Simulation summary

tetragonal Li3PS2Se2 in P-42m (Cmm2-type order, 57% pairs of dissimilar atoms) was studied in LDA (remark: doubtful: the cells may differ in a second way, such as a distortion that only some of them made, so their differences needn't come from the stated change), where its ΔH_f equals -0.88 eV per atom.
Within SevenNet-0 (machine-learned potential), monoclinic HfGeSi2O8 in Pm is found to have a ΔH_f of -2.53 eV per atom.
Within MS2, trigonal NbTiCrN3 in P-3m1 (P-3m1-type order, 0% pairs of dissimilar atoms) (remark: doubtful: it includes the strain energy of another functional's geometry) is found to have a ΔH_f of -1.12 eV per atom.
In the lab, Pb2O3 (P21/c) shows a formation enthalpy of -491.7 kJ/mol (298 K). Within PBE, Pb2O3 in P21/c is found to have a ΔH_f of -0.96 eV per atom.